Calculated properties

compound, symmetry, method, convex hull distance ΔE_hull [meV per atom], cohesion energy [eV per atom], mass density [g/cm^3]
RbGaAl2Cl8, R-3, r2SCAN+rVV10, 24, 3.63, 2.45